rev-vdW-DF2 run on TaPt2Se6 (space group C2/m, monoclinic) finished: electronic density of states near the Fermi level (within about 0.2 eV) = 0.474 states/eV per atom
r²SCAN+rVV10 run on Li2LaIn (space group Fm-3m, cubic), constrained to the Li2LuIn lattice (remark: doubtful) finished: electronic density of states near the Fermi level (within about 0.2 eV) = 0.209 states/eV per atom, average band velocity magnitude at EF = 4.179 10⁵ m/s
GGA-PBEsol run on CeZrNi4 (space group F-43m, cubic), biaxial ε∥ = -1%, (001) plane finished: electronic density of states near the Fermi level (within about 0.2 eV) = 1.476 states/eV per atom, total energy per atom referenced to zero strain = 1.908 meV atom⁻¹, mean in-plane stress (negative in compression) = -2.162 GPa
DFT-LDA run on Li2H (space group P-3m1, trigonal) finished: electronic density of states near the Fermi level (within about 0.2 eV) = 0.203 states/eV per atom, average band velocity magnitude at EF = 6.093 10⁵ m/s
r²SCAN run on Ti3Nb2Cu5 (space group P3m1, trigonal) finished: electronic density of states near the Fermi level (within about 0.2 eV) = 0.927 states/eV per atom
WC run on La2FeAlO6 (space group P4/mmm, tetragonal) finished: electronic density of states near the Fermi level (within about 0.2 eV) = 0.254 states/eV per atom, spin polarization ratio near the Fermi energy = -57.38 %
GGA-PBE run on Fe3GeS4O (space group P-6m2, hexagonal) finished: electronic density of states near the Fermi level (within about 0.2 eV) = 1.051 states/eV per atom, spin polarization ratio near the Fermi energy = -46.73 %, maximum site-projected spin moment = 3.271 μ_B
GGA-PBE run on CuInO2 (space group R3m, rhombohedral) finished: electronic density of states near the Fermi level (within about 0.2 eV) = 0.403 states/eV per atom, average band velocity magnitude at EF = 1.832 10⁵ m/s